With r2SCAN+rVV10, we obtain for the reaction Ru(tmm)(CO)3 → Ru(tmm)(CO)2* + CO* (Ru(tmm)(CO)3 = tricarbonyl(trimethylenemethane)ruthenium) at a full inhibitor layer of butanethiol (bound by BuSH → C4H9S* + ½ H2; 5.6 per nm²) on pristine (100) surface of TiN (in-plane cell area 1.78 nm²) (remark: not checked against measurements; from a constrained structure, not a true saddle; its electronic state is in doubt; the inhibitors move aside, over an unknown barrier; the reference layer relaxed to a lower form) an energy barrier with respect to the adsorbed state of 5.83 eV.

With PBEsol ΔSCF on r2SCAN+rVV10 geometries, we obtain for a C atom (in C2H5; bonded to 2 H and C, and to 2 Mo of the surface) of reacted GaEt3 (split into C4H10Ga (on O) and C2H5 (on Mo)) on Mo(110) surface with a 1/2 ML (2×1) oxygen overlayer in threefold sites (adsorbed at a surface density of 0.89 × 10¹⁴ per cm²) (remark: its lab check passed, but had no case like this; other products may be lower) a C 1s BE (vs. EF, one-point calibration to experiment) of 283.75 eV.